Computed values

Within r2SCAN meta-GGA, La8Al2Sn (Immm, #71) is found to have a mean Bader basin volume (La) of 30.0 Å³, a mean Bader basin volume (Al) of 34.7 Å³ and a mean Bader basin volume (Sn) of 41.4 Å³.
CrB-type LaGa (Cmcm, #63) was studied in r2SCAN meta-GGA, where its mean Bader basin volume (La) equals 27.1 Å³ and its mean Bader basin volume (Ga) equals 29.0 Å³.
Dy2Fe14Al3 (R-3m) was studied in r2SCAN meta-GGA, where its mean Bader basin volume (Dy) equals 16.1 Å³, its mean Bader basin volume (Fe) equals 15.2 Å³ and its mean Bader basin volume (Al) equals 7.7 Å³.
Within r2SCAN meta-GGA, TiTa2Sn (Cmcm, #63) is found to have a mean Bader basin volume (Ti) of 12.8 Å³, a mean Bader basin volume (Ta) of 18.3 Å³ and a mean Bader basin volume (Sn) of 27.6 Å³.
Within r2SCAN meta-GGA, Hf2ZrGaN (Cmcm) is found to have a mean Bader basin volume (Hf) of 15.9 Å³, a mean Bader basin volume (Zr) of 15.6 Å³, a mean Bader basin volume (Ga) of 23.4 Å³ and a mean Bader basin volume (N) of 12.1 Å³.
Co3Te4 (C2/m, #12) was studied in r2SCAN meta-GGA, where its mean Bader basin volume (Co) equals 12.2 Å³ and its mean Bader basin volume (Te) equals 26.6 Å³.
Mn2Ni4Zn2C (I4/mmm, #139) was studied in r2SCAN meta-GGA, where its mean Bader basin volume (Mn) equals 10.5 Å³, its mean Bader basin volume (Ni) equals 12.0 Å³, its mean Bader basin volume (Zn) equals 12.2 Å³ and its mean Bader basin volume (C) equals 8.6 Å³.
Within r2SCAN meta-GGA, LiNbO3-type ZnTiO3 (R3c) is found to have a mean Bader basin volume (Zn) of 8.9 Å³, a mean Bader basin volume (Ti) of 7.0 Å³ and a mean Bader basin volume (O) of 11.8 Å³.
V5GaSi2 (I4/mcm, #140) was studied in r2SCAN meta-GGA, where its mean Bader basin volume (V) equals 11.4 Å³, its mean Bader basin volume (Ga) equals 17.2 Å³ and its mean Bader basin volume (Si) equals 16.1 Å³.
Mg4ZrTa3N8 (R-3m, #166) was studied in r2SCAN meta-GGA, where its mean Bader basin volume (Mg) equals 4.7 Å³, its mean Bader basin volume (Zr) equals 10.3 Å³, its mean Bader basin volume (Ta) equals 10.4 Å³ and its mean Bader basin volume (N) equals 13.7 Å³.
Ba2Mg3F10 (C2/m, #12) was studied in r2SCAN meta-GGA, where its mean Bader basin volume (Ba) equals 22.6 Å³, its mean Bader basin volume (Mg) equals 4.4 Å³ and its mean Bader basin volume (F) equals 13.9 Å³.
Fe2SbTe3 (Pm, #6) was studied in r2SCAN meta-GGA, where its mean Bader basin volume (Fe) equals 12.5 Å³, its mean Bader basin volume (Sb) equals 24.6 Å³ and its mean Bader basin volume (Te) equals 26.3 Å³.
AgIn12Bi6 (R-3) was studied in r2SCAN+rVV10, where its mean Bader basin volume (Ag) equals 21.6 Å³, its mean Bader basin volume (In) equals 27.0 Å³ and its mean Bader basin volume (Bi) equals 34.3 Å³.
Within r2SCAN+rVV10, RbPb2BiCl8 (P2/m, #10) is found to have a mean Bader basin volume (Rb) of 27.2 Å³, a mean Bader basin volume (Pb) of 25.2 Å³, a mean Bader basin volume (Bi) of 20.4 Å³ and a mean Bader basin volume (Cl) of 34.6 Å³.
K3Ag2O4 (Cmcm, #63) was studied in r2SCAN meta-GGA, where its mean Bader basin volume (K) equals 20.3 Å³, its mean Bader basin volume (Ag) equals 20.3 Å³ and its mean Bader basin volume (O) equals 16.2 Å³.
Ra2TaMoO6 (Fm-3m, #225) was studied in r2SCAN+U, where its mean Bader basin volume (Ra) equals 23.7 Å³, its mean Bader basin volume (Ta) equals 9.0 Å³, its mean Bader basin volume (Mo) equals 12.2 Å³ and its mean Bader basin volume (O) equals 12.6 Å³.
Ca3AgBi2 (Pnma, #62) was studied in r2SCAN+rVV10, where its mean Bader basin volume (Ca) equals 16.5 Å³, its mean Bader basin volume (Ag) equals 31.1 Å³ and its mean Bader basin volume (Bi) equals 49.7 Å³.
Within r2SCAN meta-GGA, YIr3B4 (P63/m) is found to have a mean Bader basin volume (Y) of 11.7 Å³, a mean Bader basin volume (Ir) of 16.6 Å³ and a mean Bader basin volume (B) of 7.3 Å³.
Mn4Fe2Sb3 (P-4m2, #115) was studied in r2SCAN meta-GGA, where its mean Bader basin volume (Mn) equals 13.3 Å³, its mean Bader basin volume (Fe) equals 13.4 Å³ and its mean Bader basin volume (Sb) equals 26.8 Å³.
Within r2SCAN+rVV10, NaCuThTe3 (Cmcm) is found to have a mean Bader basin volume (Na) of 10.8 Å³, a mean Bader basin volume (Cu) of 16.5 Å³, a mean Bader basin volume (Th) of 23.2 Å³ and a mean Bader basin volume (Te) of 43.4 Å³.
HfS3 (P21/m, #11) was studied in r2SCAN+rVV10, where its mean Bader basin volume (Hf) equals 11.8 Å³ and its mean Bader basin volume (S) equals 23.3 Å³.
Within r2SCAN meta-GGA, Y4Ag3In2 (C2/m, #12) is found to have a mean Bader basin volume (Y) of 17.9 Å³, a mean Bader basin volume (Ag) of 27.7 Å³ and a mean Bader basin volume (In) of 32.4 Å³.
C8H14O6 (P21, #4) was studied in r2SCAN+rVV10, where its mean Bader basin volume (C) equals 6.4 Å³, its mean Bader basin volume (H) equals 5.3 Å³ and its mean Bader basin volume (O) equals 14.7 Å³.
Rb2TlNiF6 (R-3, #148) was studied in r2SCAN+U, where its mean Bader basin volume (Rb) equals 25.2 Å³, its mean Bader basin volume (Tl) equals 20.0 Å³, its mean Bader basin volume (Ni) equals 8.9 Å³ and its mean Bader basin volume (F) equals 14.9 Å³.